{"formula": "ordered Hf0.5Ti1.5IrAl8", "sg": "I4mm, tetragonal", "xc": "r2SCAN+D3(BJ)-ATM", "energy of formation [eV per atom]": -0.53}
{"formula": "Y3Pt", "sg": "Pnma, orthorhombic", "xc": "HSE06", "remark": "doubtful: it includes the strain energy of another functional's geometry", "energy of formation [eV per atom]": -0.81}
{"formula": "A15 Cr3Ge", "xc": "SevenNet-l3i5 (machine-learned potential)", "energy of formation [eV per atom]": -0.20}
{"formula": "VWGe4", "sg": "C2/m, monoclinic", "xc": "r2SCAN", "energy of formation [eV per atom]": 0.00}
{"formula": "CuZnBi", "sg": "F-43m, cubic", "xc": "WC", "energy of formation [eV per atom]": 0.10}
{"formula": "AcLaTl2Se4", "sg": "P2/m, monoclinic", "xc": "HSE06", "energy of formation [eV per atom]": -1.61}
{"formula": "WPt2Si3", "sg": "Pmc2_1, orthorhombic", "xc": "revTPSS", "remark": "doubtful: it includes the strain energy of another functional's geometry", "energy of formation [eV per atom]": -0.59}
{"formula": "Nb3Ru", "sg": "Immm, orthorhombic", "xc": "r2SCAN+SOC", "remark": "doubtful: it includes the strain energy of another functional's geometry", "energy of formation [eV per atom]": -0.23}
{"formula": "ordered Sn0.5Si0.25Ge0.25O2", "sg": "I-4m2, tetragonal", "xc": "PBEsol", "energy of formation [eV per atom]": -1.91}
{"formula": "Sr3InAlSi2", "sg": "Imm2, orthorhombic", "xc": "HSE06", "remark": "doubtful: it includes the strain energy of another functional's geometry", "energy of formation [eV per atom]": -0.43}
{"formula": "Hf3C2Si", "sg": "P63/mmc", "xc": "PET-MAD-S 1.6 (machine-learned potential)", "energy of formation [eV per atom]": -0.98}
{"formula": "Ta2RuNiSn2", "sg": "I-42d, tetragonal", "xc": "optB88-vdW", "remark": "doubtful: it includes the strain energy of another functional's geometry", "energy of formation [eV per atom]": -0.16}
{"formula": "In4As3PS8Se8", "sg": "C2, monoclinic", "xc": "r2SCAN", "energy of formation [eV per atom]": -0.33}
{"formula": "CoRu3Cu3", "sg": "Imm2, orthorhombic", "xc": "PBEsol", "energy of formation [eV per atom]": 0.26}
{"formula": "Fe2CoPt3", "sg": "P4/mmm, tetragonal", "xc": "PBEsol", "energy of formation [eV per atom]": -0.16}
{"formula": "ordered SiS0.5Se1.5", "sg": "Cm, monoclinic", "xc": "PBEsol+D3(BJ)", "remark": "doubtful: it includes the strain energy of another functional's geometry", "energy of formation [eV per atom]": -0.43}
{"formula": "Hg5SeTe4", "sg": "Cm", "xc": "r2SCAN+SOC", "remark": "doubtful: it includes the strain energy of another functional's geometry", "energy of formation [eV per atom]": -0.23}
{"formula": "PoSbBr", "sg": "P3m1", "case": "sheet, 1 layer", "xc": "TPSS", "remark": "doubtful: it includes the strain energy of another functional's geometry", "energy of formation [eV per atom]": -0.33}
{"formula": "Na4SnSe4", "sg": "P-42_1c, tetragonal", "xc": "PBEsol", "energy of formation [eV per atom]": -0.90}
{"formula": "ordered Mg2Hf0.75Zr0.25Pb", "sg": "I4/mmm, tetragonal", "xc": "PET-MAD-S 1.6 (machine-learned potential)", "energy of formation [eV per atom]": -0.07}
{"formula": "ordered K0.5Na0.5TlCl4", "sg": "I-4, tetragonal", "xc": "TM", "energy of formation [eV per atom]": -1.21}
{"formula": "Ir4Ru5", "sg": "I4/mmm, tetragonal", "xc": "AM05", "remark": "doubtful: it includes the strain energy of another functional's geometry", "energy of formation [eV per atom]": -0.01}
{"formula": "In2Ga2ZnCuO8", "sg": "Pm, monoclinic", "xc": "SCAN", "remark": "doubtful: it includes the strain energy of another functional's geometry", "energy of formation [eV per atom]": -1.74}
{"formula": "Ni2ZnAl2", "sg": "P-3m1, trigonal", "xc": "PBEsol", "energy of formation [eV per atom]": -0.44}